compound & symmetry & case & theory & remark & result \\
\hline
cubic Mo$_4$TaY & F-43m & - & PW91 & - & density of states within about 0.4 eV of the Fermi energy 0.626 states/eV per atom \\
Bi3SbTe6 & - & neutral Te vacancy (site 1 of 6) in a sheet, 20-atom cell & GGA-PBE & - & conduction band minimum below the vacuum level 4.39 eV \\
tetragonal Cl$_2$Mg & P4$_2$/mnm & Te replacing Cl (Te$_{Cl}$), -1% biaxial strain in the (001) plane, 1/16 doping & r2SCAN meta-GGA & - & total magnetic moment per cell 1 μB; maximum spin magnetic moment on a single atom 0.488 μB \\
orthorhombic ordered Ta$_{0.5}$Nb$_{0.5}$N(110) slab & Cmc2$_1$ & 4.1 Å slab & r2SCAN meta-GGA & - & workfunction 2.95 eV \\
WSSe & P-3m1 & sheet, 4 layers & rev-vdW-DF2 & - & average electron effective mass 0.56 m₀ \\
1T-PtSe$_2$ & - & neutral interstitial Se (Se$_{i}$), +2.4% biaxial (0001) strain, 27-atom supercell, Se-rich conditions & optB88-vdW & doubtful: it includes the strain energy of another functional's geometry & formation energy 3.09 eV \\
Fe2AlB2 & Cmmm & (100) surface, 7.2 Å film & GGA-PBEsol & - & mean nearest-neighbour (NN) spacing 1.977 angstrom; film thickness measured between the outermost atomic centers 5.849 angstrom; shortest interatomic distance 1.756 angstrom \\
hexagonal BCo$_3$NiY & P6/mmm & - & SevenNet-l3i5 (machine-learned potential) & - & Debye temperature from elastic constants 392.7 K \\
monoclinic ordered Sn$_{0.5}$Ge$_{0.5}$O$_2$ & P2/c & neutral O vacancy (V$_{O}$) (next to 2 Ge and 1 Sn), 24-atom host supercell, chemical potentials taken from the elemental phases & DFT-LDA & doubtful: it includes the strain energy of another functional's geometry & formation energy 4.17 eV \\
hcp Fe(0001) slab & - & 7.6 Å slab & GGA-PBEsol & doubtful & density of states within about 0.2 eV of the Fermi energy 1.573 states/eV per atom \\
trigonal I$_3$Sb & - & Ge replacing Sb (Ge$_{Sb}$), -0.5% biaxial strain in the (0001) plane, 1/8 doping & DFT-LDA & doubtful: it includes the strain energy of another functional's geometry & ΔE$_{sub}$ 0.72 eV \\
rhombohedral GeSSeSn & R3m & neutral Sn vacancy (V$_{Sn}$), 28-atom simulation cell & GGA-PBEsol & - & average outward displacement of the defect's nearest neighbors 0.066 angstrom; largest host-atom relaxation distance 0.161 angstrom \\
hexagonal C$_2$SiW & P6$_3$mc & neutral Si on the C site (Si$_{C}$) (next to 1 Si and 3 W), 32-atom simulation cell & GGA-PBE & - & density of states within about 0.4 eV of the Fermi energy 0.395 states/eV per atom \\
rhombohedral ordered ZnSe$_{0.5}$Te$_{0.5}$ & R3m & - & PET-MAD-S 1.6 (machine-learned potential) & - & V/N 25.6 Å^3/atom \\
monoclinic Bi$_2$Sb$_2$Se$_3$Te$_3$ & Cm & - & DFT-LDA & doubtful: the gap is so narrow that the bands may be crossed or inverted & theoretical smallest valence-to-conduction band gap at the same k-point 0.108 eV \\
monoclinic C$_5$GeSi$_4$Sn$_2$ & Cm & - & SCAN & doubtful: it includes the strain energy of another functional's geometry & E$_{form}$ 0.39 eV/atom \\
hexagonal SeTeW & P6$_3$mc & Mo replacing W (Mo$_{W}$), -1.5% biaxial strain in the (0001) plane, 1/8 doping & PBE+D3(BJ) & - & unit-cell edge length a 3.336 angstrom; lattice parameter c 13.31 angstrom; average distance from the dopant site to its 6 nearest neighbors 2.619 angstrom; lattice volume change on a per-atom basis -0.053 % \\
orthorhombic LiNbO$_2$ & Cmcm & N replacing O (N$_{O}$), 25% N-doped, under -1% (11-20) epitaxial strain & HSE06 hybrid DFT & - & theoretical HOMO-LUMO energy gap ΔE$_{HL}$ 0.000 eV \\
monoclinic ordered Hf$_{0.5}$Zr$_{0.5}$H$_2$(010) slab & C2/m & 7.0 Å slab & GGA-PBE & - & surface energy per unit area 1.80 J/m² \\
monoclinic Ca$_2$MnO$_8$Ti$_2$ & C2/m & neutral O vacancy (V$_{O}$) (next to 2 Ti), 26-atom simulation cell & GGA-PBEsol & - & total magnetic moment per cell 7.936 μB \\
Cs2RbTaO8 & I-42m & F substituting for O (7-fold site), 1 in 16 & DFT-LDA & doubtful & total magnetic moment per cell 1 μB \\
rhombohedral AlAsGaSb(11-20) slab & R3m & 10.6 Å slab & r2SCAN meta-GGA & - & conduction band minimum below the vacuum level 4.28 eV \\
monoclinic HfS$_2$SeTeZr & C2 & - & GGA-PBEsol & - & mean nearest-neighbour (NN) distance of selenium for a coordination number of 2 2.517 angstrom; mean nearest-neighbour (NN) distance of tellurium for a coordination number of 2 2.731 angstrom \\
B2 CoAl & Pm-3m & - & GGA-PBEsol & - & V/N 11.3 Å^3/atom \\